Simulation summary

Zn0.5Mg0.5GeP2 (I-42d), random alloy by r2SCAN → formation energy -0.33 eV per atom